First-principles data

compound	symmetry	system	method	remark	result
SrCuNiAs₂ (100) surface	I4̄m2, no. 119	6.2 Å film	PET-OMat-S (machine-learned potential)	-	surface energy 0.8 J m-2
InPbTe₂	-	thin film exposing the (110) face, about 13 Å thick ({100} on the underlying cubic axes), with Sr for the outermost Pb	GGA-PBEsol	-	vacuum work function 4.0 eV
ordered Hf₀.₅Zr₀.₅S₂	P3̄m1, no. 164	I incorporated on the S sublattice (site 3 of 4), 1 in 24	GGA-PBE	doubtful: the moment doesn't fit the electron count, so bands are partly filled on this k-mesh	total spin moment ms of the cell 0.577 Bohr magnetons; largest local magnetic moment (spin contribution) 0.140 Bohr magnetons
TaMoSe₄	P6̄m2, no. 187	neutral Se-on-Mo antisite defect, 24-atom cell, from the pure elements	PET-OMAD-S (machine-learned potential)	doubtful: it includes the strain energy of another functional's geometry	defect formation energy 4.2 eV